Simulation summary

[Boltzmann equation in PET-MAD, on a structure that the potential relaxed and DFT didn't] Ag2CdNiO4 (space group P2/c, #13), temperature: 300: share of the lattice thermal conductivity that is tunnelling between modes at 300 K by the Boltzmann equation in a learned potential = 3.65 %, share of the heat-carrying phonons' scattering that is by four-phonon collisions at 300 K by the Boltzmann equation in a learned potential = 9.2 %, free path beyond which half of the heat is carried at 300 K by the Boltzmann equation in a learned potential = 41.9 nm, lattice thermal conductivity along a at 300 K by the Boltzmann equation in a learned potential = 10.53 W/(m K), lattice thermal conductivity along b at 300 K by the Boltzmann equation in a learned potential = 3.51 W/(m K), lattice thermal conductivity along c at 300 K by the Boltzmann equation in a learned potential = 4.53 W/(m K)
[DFT-r2SCAN] Sr2NiIr2 (space group Immm): density = 9.42 g/cm³, energy above competing phases = 30 meV/atom, cohesive energy = 4.74 eV/atom, states at Fermi level = 0.43 per eV per atom
[r2SCAN+rVV10, for the best-conducting or the mean polarisation] K2MgAu2 (space group Immm): energy of the lowest plasmon for the best-conducting or the mean polarisation = 7.28 eV
[DFT-r2SCAN] Au5Zn4Al (space group P4/mmm, #123): magnetic moment = 0.00 μB per atom